DFT results

Within PBEsol, NaPVO$_{4}$ (I-4) is found to have a lowest optical-branch frequency at the BZ center (negative for an imaginary mode) of 85.80 1/cm.
Within HSE06, LiCrSe$_{2}$ (lithium chromium selenide) (R3m) is found to have a lowest optical-branch frequency at the BZ center (negative for an imaginary mode) of 129.5 1/cm.
SrCuH3 (Cmc21) (at 5 GPa) was studied in r²SCAN, where its calculated E$_{g}$^dir equals 1.512 eV.
ZnSbP (I2$_{1}$2$_{1}$2$_{1}$) was studied in r²SCAN, where its V/N equals 22.6 Å³ per atom.
Within LDA, ordered ZnSiSb$_{0.5}$As$_{1.5}$ (C2) is found to have a ΔE$_{f}$ of -0.10 eV per atom.
Al2PN (P-4m2) was studied in LAK (remark: doubtful: so small a gap may close between the k-points), where its calculated E$_{g}$ equals 0.08 eV.
Rb$_{2}$LiAlF$_{6}$ (rubidium lithium aluminum fluoride) (P-3m1) was studied in LDA, where its V/N equals 13.4 Å³ per atom.
InGa3As4 (I-42m) (at 1.5 GPa) was studied in HSE06, where its V/N equals 23.7 Å³ per atom.
B2AsN (P-4m2) (+0.5% biaxial strain in the (001) plane) was studied in r2SCAN+D3(BJ)-ATM, where its calculated E$_{g}$ equals 0.17 eV.
Ru$_{4}$Zn$_{3}$NiP$_{4}$ (ruthenium zinc nickel phosphide) (P-43m) was studied in WC (remark: doubtful), where its average DOS within approximately ±0.4 eV of the Fermi level equals 0.545 states/eV per atom.
Within rVV10, dehydroxylated pyrophyllite (Al$_{2}$Si$_{4}$O$_{11}$) is found to have a calculated E$_{g}$ of 3.91 eV.
Within r²SCAN, CsAlTe$_{2}$ (cesium aluminum telluride) (I4/mcm) is found to have a ρ of 4.530 g cm⁻³, an average nearest-neighbour interatomic distance of 2.891 angstrom, an a-axis lattice constant of 9.223 angstrom, a c of 7.155 angstrom and an average of the 10 shortest interatomic distances from the Cs site of 3.864 angstrom.